First-principles data

formula; space group; case; functional; surface energy [J/m²]
AlB2-type HfB2; P6/mmm; (11-20) surface, 9.4 Å film; r2SCAN; 3.80
Th2S3-type Ti2O3; Pnma; (001) surface, 16.4 Å film; PBE; 1.76